Calculated properties

## triclinic Am2(C2O4)3·6H2O in P-1, triclinic
r2SCAN+rVV10 results
theoretical VBM–CBM gap: 0.64 eV

## orthorhombic K3RuO3 in Cmcm, orthorhombic
r2SCAN results
theoretical VBM–CBM gap: 1.01 eV

## Rb3NiO2 in P41212
HSE06 results
theoretical VBM–CBM gap: 2.36 eV

## orthorhombic La3Ag2Au in Cmmm, orthorhombic
r2SCAN results
theoretical VBM–CBM gap: 0.00 eV

## orthorhombic Tl2Cu2S3 in Pnma, orthorhombic
HSE06 results
theoretical VBM–CBM gap: 0.85 eV

## RbCdRhBr6 in P312
HSE06 results
theoretical VBM–CBM gap: 3.16 eV

## triclinic C4H5AgN4S2 in P-1, triclinic
HSE06 results
theoretical VBM–CBM gap: 4.13 eV

## rhombohedral Sr3AcRhO6 in R-3c, rhombohedral
HSE06 results
theoretical VBM–CBM gap: 3.62 eV

## orthorhombic Fr2VS2 in Ibam, orthorhombic
HSE06 results
theoretical VBM–CBM gap: 1.42 eV

## Cs3HF2 in P-3m1
HSE06 results
theoretical VBM–CBM gap: 4.29 eV

## rhombohedral Nb2Fe3Zn in R-3m, rhombohedral
r2SCAN results
theoretical VBM–CBM gap: 0.00 eV

## monoclinic Ba2InSbP in P21/m, monoclinic
HSE06 results
theoretical VBM–CBM gap: 0.00 eV

## orthorhombic AgScTiS4 in Imma, orthorhombic
HSE06 results
theoretical VBM–CBM gap: 0.64 eV

## hexagonal LiTmSn in P63mc, hexagonal
r2SCAN results
remark: 4f levels left out
theoretical VBM–CBM gap: 0.00 eV

## hexagonal Y3CuSiS7 in P63, hexagonal
HSE06 results
theoretical VBM–CBM gap: 2.74 eV

## rhombohedral Ni2FeNbO6 in R3, rhombohedral
HSE06 results
theoretical VBM–CBM gap: 3.54 eV